Calculated properties

A (100) slab of ordered Si0.5Ge0.5O2 [P-421m] (4.4 Å thick layer) was studied in PBE+D3(BJ), where its IP equals 7.84 eV.